DFT results

Formula	Case	Theory	Remark	Result
amorphous In-Ga-Zn oxide (In:Ga:Zn = 3:1:1)	In atom (bonded to 5 O; 3.32 Å from the defect) at interstitial H (charge +1; as a hydroxyl; nearest metals In at 2.6 Å, Ga at 2.7 Å, In at 2.7 Å, In at 2.9 Å and In at 3.0 Å)	HSE06 on r2SCAN geometries	such values missed their lab check, which had only other elements; a learned potential made the glass	quadrupole coupling constant C_Q of ¹¹⁵In 171 MHz
amorphous In-Zn oxide (In:Zn = 5:1)	In atom (bonded to 6 O; 3.28 Å from the defect) at interstitial H (charge +1; as a hydroxyl; nearest metals Zn at 2.3 Å, Zn at 2.3 Å, In at 2.5 Å, In at 2.6 Å and In at 2.7 Å)	DFT (r2SCAN)	such values missed their lab check, which had only other elements; a learned potential made the glass	quadrupole coupling constant C_Q of ¹¹⁵In -148 MHz; quadrupole asymmetry parameter η 0.73
indium gallium oxide (amorphous, 2 In per 1 Ga)	In atom (bonded to 5 O; to 6 O without the defect; 2.23 Å from the defect) at an O vacancy (charge 0; the missing O was bonded to 4 In; nearest metals In at 1.6 Å, In at 2.2 Å, In at 2.2 Å, In at 2.6 Å and In at 3.6 Å)	DFT (r2SCAN)	such values missed their lab check, which had only other elements; a learned potential made the glass	quadrupole coupling constant C_Q of ¹¹⁵In 250 MHz; quadrupole asymmetry parameter η 0.68
indium gallium oxide (amorphous, 3 In per 1 Ga)	In atom (bonded to 6 O; 3.98 Å from the defect) at interstitial H (charge -1; as H on metal; nearest metals Ga at 1.6 Å, Ga at 2.9 Å, In at 2.9 Å, In at 3.0 Å and Ga at 3.2 Å)	LAK on r2SCAN geometries	such values missed their lab check, which had only other elements; a learned potential made the glass; usually not the lowest form at this charge	quadrupole coupling constant C_Q of ¹¹⁵In -173 MHz
amorphous In-Ga-Zn oxide (In:Ga:Zn = 1:4:1)	In atom (bonded to 6 O; 3.99 Å from the defect) at interstitial H (charge -1; as a hydroxyl; nearest metals Ga at 2.4 Å, Ga at 2.5 Å, In at 2.5 Å, Ga at 3.3 Å and Ga at 3.5 Å)	HSE06 on r2SCAN geometries	such values missed their lab check, which had only other elements; a learned potential made the glass; the structure isn't a minimum in HSE06; metals trap two of the electrons, and in HSE06 such forms are almost never as stable as charge +1; includes a lasting rearrangement of the glass; the sign means little, as η is near 1	quadrupole coupling constant C_Q of ¹¹⁵In 112 MHz
amorphous In-Zn oxide (In:Zn = 1:2)	In atom (bonded to 5 O; 3.20 Å from the defect) at an O vacancy holding one H (charge +1; as H on metal; the missing O was bonded to 5 Zn; nearest metals Zn at 1.9 Å, Zn at 2.0 Å, Zn at 2.1 Å, Zn at 2.4 Å and Zn at 2.5 Å)	DFT (r2SCAN)	such values missed their lab check, which had only other elements; a learned potential made the glass	quadrupole coupling constant C_Q of ¹¹⁵In -164 MHz; quadrupole asymmetry parameter η 0.64
indium gallium oxide (amorphous, 1 In per 2 Ga)	In atom (bonded to 6 O at 2.10 to 2.48 Å), sample 7, generated by quenching, no defect introduced	DFT (r2SCAN)	such values missed their lab check, which had only other elements; a learned potential made the glass	quadrupole coupling constant C_Q of ¹¹⁵In 340 MHz; quadrupole asymmetry parameter η 0.26
indium gallium oxide (amorphous, 1 In per 1 Ga)	In atom (bonded to 6 O; 2.60 Å from the defect) at interstitial H (charge -1; as a hydroxyl; nearest metals Ga at 2.3 Å, Ga at 2.6 Å, In at 2.6 Å, In at 2.9 Å and Ga at 3.1 Å)	HSE06 on r2SCAN geometries	such values missed their lab check, which had only other elements; a learned potential made the glass; metals trap two of the electrons, and in HSE06 such forms are almost never as stable as charge +1; includes a lasting rearrangement of the glass	quadrupole coupling constant C_Q of ¹¹⁵In 280 MHz
a-InGaZnO$_{4}$ at a low density of 5.24 g/cm³	In atom (bonded to 5 O; 2.53 Å from the defect) at an O vacancy with one H 3.9 Å away (charge -1; as H on metal; the missing O was bonded to 2 In and 1 Ga; the metals nearest to the vacant site are In at 1.6 Å, In at 2.0 Å, In at 2.9 Å, In at 3.5 Å and Ga at 3.5 Å)	DFT (r2SCAN)	such values missed their lab check, which had only other elements; a learned potential made the glass; metals trap two of the electrons, and in HSE06 such forms are almost never as stable as charge +1	quadrupole coupling constant C_Q of ¹¹⁵In -151 MHz; quadrupole asymmetry parameter η 0.57
amorphous multicomponent oxide with In, Ga and Zn cations in a mole ratio of 3:2:1	In atom (bonded to 5 O; to 6 O without the defect; 3.65 Å from the defect) at interstitial H (charge -1; as H on metal; nearest metals Ga at 1.7 Å, Ga at 1.9 Å, Ga at 2.8 Å, Ga at 2.9 Å and In at 3.3 Å)	DFT (r2SCAN)	such values missed their lab check, which had only other elements; a learned potential made the glass; usually not the lowest form at this charge	quadrupole coupling constant C_Q of ¹¹⁵In 204 MHz; quadrupole asymmetry parameter η 0.60
amorphous multicomponent oxide with In, Ga and Zn cations in a mole ratio of 2:1:1	In atom (bonded to 6 O; to 5 O without the defect; 3.45 Å from the defect) at interstitial H (charge -1; as a hydroxyl; nearest metals Zn at 2.6 Å, In at 2.7 Å, In at 3.0 Å, In at 3.1 Å and In at 3.1 Å)	LAK on r2SCAN geometries	such values missed their lab check, which had only other elements; a learned potential made the glass; metals trap two of the electrons, and in HSE06 such forms are almost never as stable as charge +1; includes a lasting rearrangement of the glass	quadrupole coupling constant C_Q of ¹¹⁵In 190 MHz
amorphous In-Ga-Zn oxide (In:Ga:Zn = 5:1:6)	In atom (with a share of the trapped electrons; neighbours O at 2.16, 2.18 and 2.21 Å; nearest metal Zn at 3.06 Å; 2.33 Å from the defect) at an O vacancy holding two H (charge 0; as one H on metal and a hydroxyl; the missing O was bonded to 2 In and 1 Ga; nearest metals Ga at 1.9 Å, In at 2.3 Å, In at 2.5 Å, Zn at 3.2 Å and Zn at 3.8 Å)	LAK on r2SCAN geometries	such values missed their lab check, which had only other elements; a learned potential made the glass; it may ionize in a larger cell	quadrupole coupling constant C_Q of ¹¹⁵In -264 MHz; quadrupole asymmetry parameter η 0.50